Computed values

[PBEsol] NaSi5 (space group P-421m): formation energy from the elements = 0.11 eV per atom
[PBE+U] Mn5MgO7F (space group R3m): formation energy from the elements = -2.27 eV per atom
[PBE] Bi4Fe3Y3 (space group Fdd2): formation energy from the elements = -0.20 eV per atom
[rSCAN] Th2FeS5 (space group C2/c), spins ferromagnetic (remark: doubtful: it includes the strain energy of another functional's geometry): formation energy from the elements = -1.83 eV per atom
[PET-OMat-S (machine-learned potential)] Al10TaNb (space group P312): formation energy from the elements = -0.20 eV per atom
[PBE+U] Gd3Ru8C6 (space group Fmmm): formation energy from the elements = -0.04 eV per atom
[PET-OMat-S (machine-learned potential)] Cd2AsI (space group R3m): formation energy from the elements = -0.31 eV per atom
[PBEsol] Ru2Rh3CoAl6 (space group Pmmm) (remark: doubtful: it includes the strain energy of another functional's geometry): formation energy from the elements = -0.88 eV per atom
[MACE-MPA-0 (machine-learned potential)] CuNiCo (space group Cm): formation energy from the elements = 0.06 eV per atom
[PBE+D3(BJ)] Ga4P3As (space group Cm) (remark: doubtful: it includes the strain energy of another functional's geometry): formation energy from the elements = -0.37 eV per atom
[MACE-MPA-0+D3(BJ) (machine-learned potential)] half-Heusler SnNiTi: formation energy from the elements = -0.55 eV per atom
[MACE-MPA-0 (machine-learned potential)] Sn2Ag3Ni3 (space group Pm): formation energy from the elements = 0.02 eV per atom
[PBE] Bi4InCdSr2 (space group I-4m2): formation energy from the elements = -0.45 eV per atom
[r²SCAN] PtZrS3Se, 2D sheet (remark: doubtful: it includes the strain energy of another functional's geometry): formation energy from the elements = -1.01 eV per atom
[PBE] SnHfSr2O6 (space group I4/m) (remark: doubtful: it includes the strain energy of another functional's geometry): formation energy from the elements = -2.76 eV per atom
[r²SCAN] γ-In2Se3 (remark: doubtful: it includes the strain energy of another functional's geometry): formation energy from the elements = -0.69 eV per atom [experiment: In2Se3 (hexagonal): formation enthalpy = -343 kJ/mol]
[MACE-MPA-0 (machine-learned potential)] AlInSe3 (space group R32): formation energy from the elements = -0.58 eV per atom
[r²SCAN] LuYTi2O6 (space group P4/mmm): formation energy from the elements = -3.17 eV per atom
[PBE] TiWTe4, 2D sheet: formation energy from the elements = -0.28 eV per atom
[PBEsol] CuAu-type IrNb: formation energy from the elements = -0.55 eV per atom
[MACE-MPA-0 (machine-learned potential)] PbMgLi4O4 (space group C2/m): formation energy from the elements = -1.79 eV per atom
[PBEsol] PbHfLaKO6 (space group F-43m): formation energy from the elements = -2.42 eV per atom
[SevenNet-0 (machine-learned potential)] BaSrHfSnO6 (space group P4/nmm): formation energy from the elements = -2.82 eV per atom
[SCAN] defect chalcopyrite CdAl2S4 (space group I-4): formation energy from the elements = -1.18 eV per atom